Calculated properties

compound; space group; system; method; result
orthorhombic W3SiO8; Immm, orthorhombic; -; r2SCAN+rVV10; electronic DOS in a window of about ±0.4 eV centered on the Fermi energy 0.294 states/eV per atom
orthorhombic InB3P2As2; Amm2, orthorhombic; neutral point defect V_{As}, 72-atom cell; GAM; electronic DOS in a window of about ±0.4 eV centered on the Fermi energy 0.140 states/eV per atom
monoclinic La6RhP2S3; C2/m, monoclinic; -; r2SCAN+SOC; electronic DOS in a window of about ±0.4 eV centered on the Fermi energy 0.483 states/eV per atom
D019 MoIr3; -; point defect Co_{Mo}, 25% Co; vdW-DF-cx; "electronic DOS in a window of about ±0.4 eV centered on the Fermi energy 0.794 states/eV per atom; electron spin polarization in an energy window around EF -2.59 %; total magnetization of the cell 3.215 μB; maximum spin magnetic moment on a single atom 1.839 μB"
Ag3BiSe4; C2/m; -; GGA-PBEsol; electronic DOS in a window of about ±0.4 eV centered on the Fermi energy 0.397 states/eV per atom
triclinic Mg5Zn4Al4; P-1, triclinic; neutral point defect Al_{Zn}, 26-atom cell; SOGGA; electronic DOS in a window of about ±0.4 eV centered on the Fermi energy 0.405 states/eV per atom
Mo4Co3; P6/mmm; V substituting for Mo (14-fold site), 6.25% V; GGA-PBEsol; electronic DOS in a window of about ±0.4 eV centered on the Fermi energy 1.072 states/eV per atom
orthorhombic CrMoRu6Al4; Amm2, orthorhombic; -; rev-vdW-DF2; "electronic DOS in a window of about ±0.4 eV centered on the Fermi energy 0.520 states/eV per atom; electron spin polarization in an energy window around EF 31.88 %; maximum spin magnetic moment on a single atom 1.531 μB"